First-principles data

Formula  System  Method  Mo-Mo bond length (min) [Å]  Longest Mo–Mo bond length [Å]  Shortest Mo–C bond length to the adsorbate [Å]  Length of the longest molybdenum–carbon bond to the adsorbed species [Å]
clean (110) surface of molybdenum  surface Mo atom (bonded to 10 Mo, and to 2 C of the adsorbate; level with the adsorbate-free surface's top heavy atom; one of 3 alike) beside intact adsorbed benzaldehyde, at a coverage of 0.89/nm²  r²SCAN+rVV10  2.68  3.19  2.17  2.35